DFT results

At the VASP (PBE-D3) level, SiO2 with the STF topology at 355 K and 6 bar (5% Cl2 in N2, evacuated to 0.02 bar) shows a working capacity of 0.716 mmol/g.